Crystal & System & Functional & Remark & Result \\
\hline
clean Cu(111) surface & reaction [C6H6N]* + Si(NCO)4 → NCO* + [C6H6N]Si(NCO)3 at a full inhibitor layer of aniline (bound by aniline → C6H6N* + ½ H2; 5.4 per nm²), less one molecule per cell,, lateral cell area 1.48 nm², under 10 Pa of gas & transition-state theory on r2SCAN+rVV10 & not checked against measurements; a higher saddle may lie on the way; a lower path may exist; an inhibitor lifts off the surface, over an unknown barrier; an unconfirmed saddle; its electronic state is in doubt; the true top may be higher; with estimated vibrations & Arrhenius activation energy of the reaction from the adsorbed state (250 °C) 1.38 eV; log10 of the prefactor of the reaction from the adsorbed state in s⁻¹ (250 °C) 11.8; log10 of the rate constant of the reaction from the adsorbed state in s⁻¹ (250 °C) -1.5; log10 of the reverse rate constant in s⁻¹ (250 °C) -4.7; log10 of the reaction probability per collision (250 °C) -15.8 \\
aminated monoclinic HfO2(001) surface with 3.8 NH2 and 3.8 OH groups per nm² (all in bridging sites) & reaction HfCl4 → HfCl3* + Cl*, 1.06 nm² supercell & rev-vdW-DF2//r2SCAN+rVV10 & r2SCAN+rVV10 missed its lab check on barriers; a lower path may exist; the slab has a lower form & activation barrier (from the adsorbed state) 1.67 eV; transition-state energy (relative to the separated reactants) -0.27 eV \\
bare (100) face of TiN & reaction Mo(CO)6 → Mo(CO)5* + CO* at a full inhibitor layer of 2,2,6,6-tetramethyl-3,5-heptanedione (enol) (bound by Hthd → C11H19O2* + ½ H2; 1.7 per nm²), 1.78 nm² supercell & r2SCAN+rVV10 & not checked against measurements; an unconfirmed saddle; its electronic state is in doubt & activation barrier (from the adsorbed state) 0.53 eV \\
clean W(110) surface & MoO2Cl2 adsorbed on a full inhibitor layer of ethanol (bound by EtOH → C2H5O* + ½ H2; 6.7 per nm²), 1.48 nm² supercell & transition-state theory on r2SCAN+rVV10 & not checked against measurements; the adsorbed precursor has a lower state, perhaps behind a barrier; the adsorbed precursor is ionized, so this holds only at about one per cell; with estimated vibrations & log10 of the prefactor of molecular desorption in s⁻¹ (400 °C) 16.4 \\
methylated amorphous SiO2 (a model of SiOCH), with 2.8 Si-CH3 and 1.4 OH per nm² & reaction Mo(PhEt)2 → Mo(PhEt)* + PhEt (Mo(PhEt)2 = bis(ethylbenzene)molybdenum), 1.45 nm² cell, gas at 10 Pa & transition-state theory on HSE06-D3(BJ)//r2SCAN+rVV10 & not checked against measurements; one patch of a glass that a learned potential made; the slab may have a lower form & Arrhenius activation energy of desorption of the gaseous product (250 °C) 0.68 eV; log10 of the rate constant of desorption of the gaseous product in s⁻¹ (250 °C) 11.2 \\
Ru(0001), with a quarter layer of O in hcp hollows (2×2) & reaction HfCp(NMe2)3 → Hf(C5H5)(NMe2)2* + NMe2* (HfCp(NMe2)3 = (cyclopentadienyl)tris(dimethylamido)hafnium), 1.01 nm² cell & r2SCAN+rVV10 & not checked against measurements & reaction energy (from the separated reactants to the adsorbed products, with the surface annealed) -2.95 eV \\